Computed values

ZnO (P6_3mc, no. 186) (wurtzite, equibiaxial tensile strain in the (0001) plane, out-of-plane stress relaxed) was studied in DFT (r2SCAN) (remark: not checked against measurements), where its ideal biaxial strength (first peak of the true stress) equals 10.2 GPa, its engineering biaxial strain at the peak stress equals 6 % and its ratio of the ideal strength to the biaxial modulus equals 0.045.
Within HSE06 on r²SCAN geometries, CdTe (F-43m, no. 216) (under equibiaxial tensile strain in the (110) plane, relaxed along the normal) (remark: not checked against measurements; in r2SCAN an instability sets in before the peak) is found to have an ideal biaxial strength (estimated at r2SCAN's peak strain) of 6.20 GPa.